{"formula": "GaBAs₂", "sg": "R3m, rhombohedral", "case": "external pressure of 6 GPa", "xc": "PW91", "computed band gap [eV]": 0.17}